compound; symmetry; functional; remark; direct optical absorption onset E_onset at 1 μm⁻¹ [eV]; theoretical E_onset − E_g [eV]; direct optical absorption onset E_onset at 10 μm⁻¹ [eV]; 589 nm absorption coefficient due to k-conserving transitions [per μm]; ideal solar cell efficiency for a 0.5 μm thick absorber with direct absorption only [%]
RbK2PuF6; No. 14; r²SCAN shifted to the HSE06 gap; -; 5.76; 2.35; 6.02; 0.00; 0.1
Sm4Si2O7Se3; No. 141; r²SCAN shifted to the HSE06 gap; 4f levels left out; 3.41; 0.16; 3.77; 0.00; 1.6
C6H17Cl2N3O5Pt; No. 2; r²SCAN+rVV10 shifted to the HSE06 gap; -; 4.09; 0.04; 4.64; 0.00; 0.0
K2Sr2NpO6; No. 12; r²SCAN shifted to the HSE06 gap; -; 5.36; 1.03; 5.45; 0.00; 0.0